According to PET-OMat-S (machine-learned potential), rhombohedral SrIn₂P₂ (R-3m, rhombohedral) (remark: without LO-TO splitting) has an ω_max(Γ) of 270 1/cm.

At the PET-MAD-S 1.6 (machine-learned potential) level, trigonal Sc₂PdAl₆ (P-3m1, trigonal) (remark: without LO-TO splitting) shows an ω_max(Γ) of 373 1/cm.

At the r2SCAN+D3(BJ) level, monoclinic PdNb₂S₄Se₂ (C2/m, monoclinic) (under uniaxial strain of -0.5% in the [010] direction) (remark: without LO-TO splitting) shows an ω_max(Γ) of 382 1/cm.

At the r2SCAN+D3(BJ) level, rhombohedral NaLaSe₂ (R-3m, rhombohedral) (remark: without LO-TO splitting) shows an ω_max(Γ) of 185 1/cm.

At the HSE06 level, tetragonal BaAgSi₆ (P4/mmm, tetragonal) (remark: without LO-TO splitting) shows an ω_max(Γ) of 444 1/cm.

According to PBEsol, orthorhombic TaNb₃Mo₄ (Pmmm, orthorhombic) (remark: without LO-TO splitting) has an ω_max(Γ) of 256 1/cm.

At the HSE06 level, NbNi2Ag (P4/mmm) (remark: without LO-TO splitting) shows an ω_max(Γ) of 233 1/cm.

At the r2SCAN+D3(BJ) level, HfZr4S3Se7 (P3m1) (remark: without LO-TO splitting) shows an ω_max(Γ) of 325 1/cm.

According to AM05, tetragonal SbSO (I4/mmm, tetragonal) (remark: without LO-TO splitting) has an ω_max(Γ) of 504 1/cm.

At the PBEsol level, cubic LiYRhAs (F-43m, cubic) (remark: without LO-TO splitting) shows an ω_max(Γ) of 345 1/cm.

At the PBEsol level, monoclinic Sr₂Sb₂O₂S₃ (C2/m, monoclinic) (+2.4% (001) biaxial strain) (remark: without LO-TO splitting) shows an ω_max(Γ) of 615 1/cm.

According to MACE-MPA-0 (machine-learned potential), tetragonal ZnTiTa (P4/nmm, tetragonal) (remark: without LO-TO splitting) has an ω_max(Γ) of 208 1/cm.

According to r2SCAN, Ga3AlP2As2 (Fmm2) (remark: without LO-TO splitting) has an ω_max(Γ) of 415 1/cm.

At the PBEsol level, InGa2AlSb2As2 (Cm) (remark: without LO-TO splitting) shows an ω_max(Γ) of 333 1/cm.

According to HSE06, Ag2Au (I4/mmm) (remark: without LO-TO splitting) has an ω_max(Γ) of 143 1/cm.

At the PBEsol level, tetragonal La₃O₄Br (P4/mmm, tetragonal) (remark: without LO-TO splitting) shows an ω_max(Γ) of 517 1/cm.